Simulation summary

Compound & Space group & Theory & Remark & Compression modulus [GPa] \\
\hline
Fe4Co2PtNi & Amm2 & EAM (force field) & doubtful: it relaxed to a cell whose proportions differ from the given one's by over 8% & 198 \\